Calculated properties

[optB88-vdW] Sr12Ag2InGa [Cmmm]: mean density of states in a window of roughly ±0.4 eV centred on E_F = 0.905 states/eV per atom
[PBEsol] Ta3Co2 [I4/mmm]: mean density of states in a window of roughly ±0.2 eV centred on E_F = 1.183 states/eV per atom, polycrystalline shear modulus in the Voigt-Reuss-Hill approximation = 66.12 GPa, Hill-averaged Young's modulus = 180.5 GPa, c11 = 291.8 GPa, c12 = 210.3 GPa, c13 = 183.8 GPa
[r2SCAN] Ti6PtIn [Pm-3]: mean density of states in a window of roughly ±0.2 eV centred on E_F = 1.061 states/eV per atom
[MACE-MPA-0 (machine-learned potential)] Ir3Pt4Cu [P4/mmm]: c44 = 129.4 GPa, Poisson's ratio (Hill) = 0.325, isotropic aggregate V_P = 4.509 km/s, polycrystalline transverse sound velocity = 2.296 km/s, Θ_D (elastic) = 312.6 K
[evGW@r2SCAN] LiBa4TaNb2O12 [I4/mmm]: computed E_gap = 4.72 eV
[HSE06] YGa [Cmcm], -1% uniaxial strain along [100]: computed E_gap = 0.00 eV
[r2SCAN] Y2CuPtGa4Al8 [I4/mmm]: atomic volume = 17.8 Å^3/atom
[HISS] Pd4NiAuSn2 [Pmmm], keeping the Pd4NiCuSn2 lattice: computed E_gap = 0.00 eV
[r2SCAN+D3(BJ)] Sn2TiS2Se4 [P3m1]: ρ_calc = 5.158 g/cc, mean nearest-neighbor separation = 2.610 Å, a-axis lattice constant = 3.685 Å, c = 18.21 Å, average Sn-site bond length (6 nearest neighbors) = 2.625 Å
[PBEsol] InAlS2 [C2/c]: reciprocal of the direction-averaged inverse hole effective mass = 0.503 m₀
[MS-B86bl] V2PdHgS4 [P312]: mean density of states in a window of roughly ±0.4 eV centred on E_F = 0.418 states/eV per atom
[PBEsol] CaBiSe2Br [C2/m]: reciprocal of the direction-averaged inverse hole effective mass = 1.679 m₀